When YAl3O6 [Pm] is calculated with rSCAN, the hole conductivity effective mass (directional harmonic mean) is 2.720 m_e.